Computed values

| Formula | Space group | Functional | Least pitch of two waveguides at 1550 nm [nm] |
|---|---|---|---|
| β-LiAsSe2 | - | MPB, on r2SCAN+rVV10 with the gap of HSE06 | 893 |
| Cu2WSe4 (copper tungsten selenide) | I-42m | MPB, on r2SCAN+rVV10 with the gap of HSE06 | 1251 |
| AgZnGeTe3 | P21/c | MPB, on r2SCAN with the gap of HSE06 | 1160 |
| VTcN4H4 | Pbcm | MPB, on r2SCAN+rVV10 with the gap of HSE06 | 1010 |
| AgGa2AsP4 | I-42m | MPB, on r2SCAN with the gap of HSE06 | 962 |
| MgB4 (magnesium boride) | Pnma | MPB, on r2SCAN with the gap of HSE06 | 1024 |
| MgCd2GeTe2Se2 | R3m | MPB, on r2SCAN+rVV10 with the gap of HSE06 | 1019 |
| WBSe3 | P-3m1 | MPB, on r2SCAN+rVV10 with the gap of HSE06 | 1008 |
| Hg3W8Se16 (mercury tungsten selenide) | P-3m1 | MPB, on r2SCAN+rVV10 with the gap of HSE06 | 964 |
| ordered In2Te3.5Se1.5 | Pm | MPB, on r2SCAN+rVV10 with the gap of HSE06 | 906 |
| OsV2N6H6 | P6_3/mcm | MPB, on r2SCAN+rVV10 with the gap of HSE06 | 1018 |
| W4B4Se11S | P-3m1 | MPB, on r2SCAN+rVV10 with the gap of HSE06 | 1016 |
| ordered AlSb0.5As0.5 | P-4m2 | MPB, on r2SCAN+rVV10 with the gap of HSE06 | 1179 |
| 1T-HfS2 | P-3m1 | MPB, on r2SCAN with the gap of HSE06 | 1235 |
| AgGeSbSe3 | P2_1/c | MPB, on r2SCAN with the gap of HSE06 | 942 |